r2SCAN+rVV10 gives the manganese niobium oxide MnNbO5 (P4/n, tetragonal) a net magnetic moment μ of 0.0 μB/atom. r2SCAN predicts that CsRbBa2Hf2Ta2O12 (Pmma, orthorhombic) has a net magnetic moment μ of 0.0 μB/atom. r2SCAN predicts that RuB (ruthenium monoboride) (I41md, tetragonal) has a net magnetic moment μ of 0.0 μB/atom. r2SCAN predicts that SrLaCoRuSi2 (P-4m2, tetragonal) (remark: the magnetic order is undecided) has a net magnetic moment μ of 0.0 μB/atom. r2SCAN predicts that the lanthanum platinum germanide LaPtGe (P63/mmc, hexagonal) has a net magnetic moment μ of 0.0 μB/atom. r2SCAN gives Nb2Co3Al (P63/mmc) a net magnetic moment μ of 1.1 μB/atom. r2SCAN gives SrCaO(O2) (P4/nmm) a net magnetic moment μ of 0.0 μB/atom. r2SCAN+U+rVV10 predicts that Co4(TeO6)(TeO3)2 (P-1, triclinic) has a net magnetic moment μ of 0.0 μB/atom.